DFT results

r²SCAN+rVV10//rev-vdW-DF2 predicts that Ir(CH2CHCH2)2(CH2CCH2) on CH3C/Ir(111) at a precoverage of 5.0 CH3C/nm² (surface cell area 1.61 nm²) (remark: the same calculation in rev-vdW-DF2 missed its lab check on clean surfaces) has a formation energy w.r.t. Ir(s) + CH4(g) + H2(g) of 9.06 eV and a change in E_ads with respect to the pristine surface (positive = less strongly bound) of 1.58 eV.
r2SCAN predicts that O_i near the a-Al2O3/a-In3GaZn2O8 interface (2.8 Å into the amorphous In3GaZn2O8 from interface 1, bonded to 1 In + 1 O + 1 Zn at charge +2, bonded to 1 Al + 2 In + 1 Zn at charge -2, Fermi level at the VBM of amorphous In3GaZn2O8, against O2 molecules) (remark: one site in one model; its depth differs with its charge; not checked against measurements) has a ΔHf (q = -2) of 1.93 eV.
HISS predicts that W_Ga defect near the interface between amorphous Al2O3 and the amorphous InGaZnO4 beneath it (0.6 Å into the amorphous InGaZnO4 from interface 2, at a site bonded to 5 O, Fermi level at the VBM of amorphous InGaZnO4, against bcc W and α-Ga) (remark: one site in one model; not converged with the cell's size; a hybrid's energy for a metal is a doubtful reference; not checked against measurements) has a ΔHf (q = 0) of 1.34 eV.
HISS gives V_N near the Al2O3/Al0.25Ga0.75N(0001) interface (1.5 Å into the Al0.25Ga0.75N from interface 1, the Ga face, (0001), of Al0.25Ga0.75N against Al2O3, at a site bonded to 1 Al + 3 Ga, Fermi level at the VBM of Al0.25Ga0.75N, against N2 molecules) (remark: one site in one model; the defect moves or rebonds away from this site; a lower state of another sort isn't counted; not converged with the cell's size; not checked against measurements) a ΔHf (q = +3) of -4.02 eV.
optB88-vdW//rev-vdW-DF2 predicts that OH on PF3/Rh(111) at a precoverage of 3.0 PF3/nm² (surface cell area 1.01 nm²) (remark: the same calculation in rev-vdW-DF2 missed its lab check on clean surfaces) has a formation energy (reference species: H2O(g), H2(g)) of -0.07 eV and a change in E_ads with respect to the pristine surface (positive = less strongly bound) of -0.02 eV.
optB88-vdW//rev-vdW-DF2 predicts that Al(hfac) adsorbed on Al/Cu-terminated η2-CuAl(001) (axes b < c < a) (hfac: hexafluoroacetylacetonate) (remark: the same calculation in rev-vdW-DF2 missed its lab check) has a formation energy referenced to solid Al and gas-phase H2O, CH4, HF and H2 of 5.82 eV.
r2SCAN gives V_O near the Al2O3/Ge(001) interface (6.0 Å into the amorphous Al2O3 from interface 2, the lower (001) face of Ge against Al2O3, at a site bonded to 3 Al, Fermi level at the VBM of Ge, against O2 molecules) (remark: one site in one model; includes a wider rearrangement of the stack; not converged with the cell's size; a lower structure may be missing; not checked against measurements) a ΔHf (q = +2) of 4.79 eV.
r²SCAN+rVV10//rev-vdW-DF2 gives Ti(CH3NCH2)(N(CH3)2)2Cp adsorbed on Si/Ti-terminated C54-TiSi2(131) (axes a < b < c) (remark: the same calculation in rev-vdW-DF2 missed its lab check; a bond is so stretched that an adsorbate may be little more than its pieces) a ΔE_form (ref. Ti(s), CH4(g), NH3(g), H2(g)) of 8.31 eV.
HISS predicts that interstitial H near the interface of amorphous SiO2 on monolayer MoS2 (0.4 Å into the monolayer MoS2 from interface 2, bonded to 1 O at charge +1, bonded to 1 S at charge -1, Fermi level at the VBM of monolayer MoS2, against H2 molecules) (remark: one site in one model; not checked against measurements) has a ΔHf (q = 0) of 1.42 eV.
r²SCAN+rVV10//rev-vdW-DF2 predicts that Zr(CH3NCH2)(N(CH3)2)2Cp adsorbed on Al-terminated D023-ZrAl3(110) (remark: the same calculation in rev-vdW-DF2 missed its lab check) has a ΔE_form (ref. Zr(s), CH4(g), NH3(g), H2(g)) of 8.27 eV.
optB88-vdW//rev-vdW-DF2 gives ZrBr adsorbed at the Si-terminated ZrSi2(021) surface, indexed with c < a < b (remark: the same calculation in rev-vdW-DF2 missed its lab check) a formation energy w.r.t. Zr(s) + HBr(g) + H2(g) of -2.84 eV.
rev-vdW-DF2 gives SiH2I adsorbed on Cl-precovered (8.9 nm⁻²) Si-terminated Mo3Si(110) (surface cell area 1.35 nm²) (remark: this method missed its lab check on clean surfaces; the layer rearranges into a higher form than its reference, and a lower one may exist) a reaction energy to form it from the gases SiH4, HI and H2 of -0.27 eV.